DFT results

* bare (111)-oriented copper surface, ordered monolayer of the thiol C11H24OS (R-SH → RS* + ½ H2, R = 11-hydroxyundecyl): optB88-vdW on rev-vdW-DF2 geometries (remark: this kind of calculation missed its lab check; without the metal adatoms that real thiolates bind) coverage Γ of lowest E per molecule (tested at 3.64, 4.55 and 5.21) 5.21 molecules/nm²